According to r2SCAN+U, KCu2F5 in Imma has a magnetic moment of 0.00 μB per atom. According to r2SCAN, TiRhIrGa in F-43m has a magnetic moment of 0.22 μB per atom. At the r2SCAN level, orthorhombic Np₂PuS₆ in Immm, #71 shows a magnetic moment of 1.11 μB per atom. At the r2SCAN level, Sc2Ti3Ga4 in P21/c shows a magnetic moment of 0.29 μB per atom. At the r2SCAN level, NbCo2Al3 in P4/mmm shows a magnetic moment of 0.00 μB per atom. At the r2SCAN level, FePd6Ga in P4/mmm shows a magnetic moment of 0.59 μB per atom. At the r2SCAN+rVV10 level, triclinic C₂₆H₂₈CoN₄O₁₂ in P1̄, #2 shows a magnetic moment of 0.04 μB per atom. According to r2SCAN+rVV10, La6IrSe5 in C2/m has a magnetic moment of 0.08 μB per atom. According to r2SCAN+rVV10, monoclinic K₃CeP₂S₈ in P2₁/c, #14 has a magnetic moment of 0.07 μB per atom. At the r2SCAN level, tetragonal CaLa₂Mg in P4mm, #99 shows a magnetic moment of 0.00 μB per atom. At the r2SCAN level, rhombohedral ZnMnS₂ in R3m, #160 shows a magnetic moment of 0.00 μB per atom. At the r2SCAN level, orthorhombic Gd₂AuGe in Amm2, #38 shows a magnetic moment of 3.67 μB per atom. According to r2SCAN, rhombohedral Sr₂ZnRhO₆ in R3̄, #148 has a magnetic moment of 0.00 μB per atom. According to r2SCAN+U, monoclinic SrNiF₅ in P2₁/c, #14 has a magnetic moment of 0.00 μB per atom. At the r2SCAN level, GdCoC2 in Amm2 shows a magnetic moment of 1.75 μB per atom. According to r2SCAN, orthorhombic Ni₃Pt in Imm2, #44 has a magnetic moment of 0.67 μB per atom. As measured, Ni0.75Pt0.25 (alloy) has a saturation moment per atom of 0.44 μB.